First-principles data

A Si atom (in C3H9ClSbSeSi; bonded to 3 C and Se) of the adsorbed product of the step O-SbCl2* + Se(SiMe3)2 → O-SbCl(Se(SiMe3))* + SiMe3Cl (earlier: SbCl3 binds at O-H and loses Cl as HCl) on silanol-terminated SiO₂ (α-cristobalite, (101) face) with 4.9 single ≡Si–OH sites per nm² (adsorption density 0.61 nm⁻²) was studied in HSE06 ΔSCF on r²SCAN+rVV10 geometries (remark: its lab check passed, but had no case like this; the product may have lower forms; less sure, as electrons probably drifted into a level that the hole pulls down), where its Si 2p3/2 binding energy (referenced to the vacuum level of the adsorbate-free surface, calibrated to one measured line) equals 105.95 eV and its Si 2p3/2 relative binding energy (substrate line set to zero) equals -2.74 eV.

A surface Si atom (bonded to F and 2 Si, and to C of the adsorbate; 1.4 Å below the adsorbate-free surface's top heavy atom) beside reacted HCOOH (inserted into a surface Si-Si bond) on Si(100)-(2×1) with the dangling bond of every dimer atom saturated by one F (adsorption density 0.85 nm⁻²) was studied in PBEsol ΔSCF on r²SCAN+rVV10 geometries (remark: other products may be lower), where its Si 2p3/2 binding energy (referenced to the vacuum level of the adsorbate-free surface, calibrated to one measured line) equals 106.88 eV and its Si 2p3/2 relative binding energy (substrate line set to zero) equals 1.25 eV.